DFT results

Calculations on Co1 Mg2 Zn3 (space group #166) with optPBE-vdW yield a D(E) averaged from about 0.4 eV below to about 0.4 eV above E_F of 0.471 states/eV per atom.

Calculations on Ir4 Pd1 V1 (space group #12) with r²SCAN yield a mean atomic volume of 14.1 Å³ per atom.

Calculations on Ru2CuAl2 (space group I4mm) with rev-vdW-DF2 (remark: doubtful: it includes the strain energy of another functional's geometry) yield a formation energy of -0.33 eV atom⁻¹.

With r2SCAN+rVV10, we obtain for Ba1 Fe1 La2 (space group #160) a mean atomic volume of 34.9 Å³ per atom.

Calculations on RbKO2 (space group Aem2) (1 + 1 superlattice) with mBEEF (remark: doubtful) yield a harmonic average of the effective mass of holes over crystal directions of 8.345 m0.

As measured, S2 Sn1 (P-3m1) has a band gap of 2.28 eV (single crystal, p-type, halogen-free vapor transport, 5% excess sulfur). With HSE, we obtain for S2 Sn1 (space group #122) a calculated bandgap of 3.14 eV.

With r²SCAN, we obtain for Ir3Ni2 (space group R-3m) a unit cell dimension a of 2.675 angstrom, a lattice parameter c of 31.57 angstrom, a theoretical density of 17.67 g/cm³, a mean distance to the closest neighbouring atom of 2.584 angstrom and a mean bond length at the Ni site for 12-fold coordination of 2.629 angstrom.

With HSE, we obtain for Cd2 Pb4 S3 Se3 (space group #59) (2/2 superlattice) a mean bond length at the Se site for 6-fold coordination of 2.996 angstrom.

With MACE-MPA-0 (machine-learned potential), we obtain for Al2 Ni2 Ti1 (space group #160) a bulk modulus K of 119 GPa.

Calculations on Cd1 K1 O2 Tl1 (space group #107) with r²SCAN (remark: doubtful) yield an average electron effective mass of 1.87 m0.

Calculations on SrPd2Ga (space group Pmmn) with r²SCAN yield a mean atomic volume of 21.9 Å³ per atom.

Calculations on O2 Pb3 Sn2 Sr3 (space group #166) (1/1 superlattice) with GGA-PBEsol yield a mean atomic volume of 25.7 Å³ per atom.

With AM05, we obtain for Co1 Ir4 Ni2 Pt1 (space group #115) (2/2 superlattice) (remark: doubtful: it includes the strain energy of another functional's geometry) a formation energy of 0.01 eV atom⁻¹.

Calculations on Ge2InGaBi2Se2 (space group P3m1) (2 + 2 superlattice) with HSE06+D3 yield a mean atomic volume of 29.9 Å³ per atom.

With PET-OMat-S (machine-learned potential), we obtain for chalcopyrite MgSiAs₂ a formation energy of -0.30 eV atom⁻¹.

Calculations on CaMnAsH (space group P4/nmm) with GGA-PBEsol yield a formation energy of -0.65 eV atom⁻¹.

Calculations on Mo1 W1 (space group #129) (4/4 superlattice) with EAM (force field) yield a mean atomic volume of 15.8 Å³ per atom.

With MACE-MPA-0 (machine-learned potential), we obtain for Cu1 In1 Mg2 Sr1 (space group #107) a formation energy of -0.18 eV atom⁻¹.

Calculations on Cu2 Ga2 Hf1 Zr1 (space group #164) (1/1 superlattice) with GGA-PBEsol yield a S-wave velocity of the polycrystalline material of 2.893 km/s and an elastic-constant Debye temperature T_D of 380.6 K.

Calculations on Ge1 Li2 Lu2 Pd2 Si1 (space group #160) (1/1 superlattice) with HSE yield a harmonic average of the effective mass of holes over crystal directions of 0.191 m0.

When KTa0.5Nb0.5O3 (alloy) is measured, the refractive index is 2.275 (film, at 488 nm). Calculations on K2 Nb1 O6 Ta1 (space group #160) (2/2 superlattice) with HSE06+BSE yield a binding energy E_bind of the lowest momentum-direct exciton of 0.528 eV, a power reflection coefficient at 589 nm of 15.83 % and an index of refraction at 589 nm of 2.321.

With GAM, we obtain for C1 Cr1 Hf1 N1 (space group #119) (1/1 superlattice) a net magnetization of 0.65 μB/atom.

Calculations on Ca2 Ge1 La1 N1 (space group #123) with LAK yield a D(E) averaged from about 0.4 eV below to about 0.4 eV above E_F of 0.055 states/eV per atom.

With r²SCAN, we obtain for As2 Cu2 S1 Se1 (space group #14) (2/2 superlattice) a formation energy of -0.21 eV atom⁻¹.

With r2SCAN+D3(BJ), we obtain for S1 Se1 Ta2 Te6 Zr2 (space group #156) (1/1 superlattice) a theoretical density of 7.223 g/cm³, a mean distance to the closest neighbouring atom of 2.754 angstrom, a unit cell dimension a of 3.772 angstrom, a lattice parameter c of 26.51 angstrom, a mean bond length at the Se site for 3-fold coordination of 2.667 angstrom and a mean bond length at the S site for 3-fold coordination of 2.553 angstrom.

Calculations on Co8 Ir1 Rh1 (space group #10) (1/1 superlattice) with GGA-PBEsol yield a mean atomic volume of 11.2 Å³ per atom.

Calculations on Ga2 La2 N2 Pd1 Pt1 (space group #11) (2/2 superlattice) with r²SCAN yield a mean bond length at the Pt site for 8-fold coordination of 2.645 angstrom and a mean bond length at the Pd site for 8-fold coordination of 2.638 angstrom.

Calculations on B2 TaW with r2SCAN+SOC yield a formation energy of -0.08 eV atom⁻¹.

In experiments on Al1 Cu2 (phase not stated), the formation enthalpy is -16.5 kcal/mol, or -0.239 eV/atom (298 K). Calculations on Al1 Cu2 (space group #62) with PET-OMAD-S (machine-learned potential) yield a formation energy of -0.21 eV atom⁻¹.

With HISS, we obtain for Co1 Mo1 Ta1 (space group #74) (1/1 superlattice) a calculated bandgap of 0.00 eV.

With GLLB-SC, we obtain for Br2 N1 P1 (space group #36) an average electron effective mass of 1.71 m0.

With PBEsol0, we obtain for Ge2 Hf1 O8 Ti1 (space group #82) (1/1 superlattice) a lowest photon energy hν with α ≥ 10 μm⁻¹ of 5.102 eV, a power reflection coefficient at 589 nm of 12.59 %, an index of refraction at 589 nm of 2.100, an imaginary part of the refractive index at 589 nm of 0.000, an index of refraction at 193 nm of 2.549 and an imaginary part of the refractive index at 193 nm of 0.578.